DFT results

With r2SCAN, we obtain for a (150)-oriented TaPt<sub>2</sub> surface (Cmcm, no. 63) a surface energy of 2.4 J m⁻².

Calculations on a (0001)-oriented Be<sub>3</sub>B<sub>13</sub>N<sub>15</sub> surface (R3m, no. 160) with r2SCAN (remark: may be polar) yield a surface energy of 2.8 J m⁻².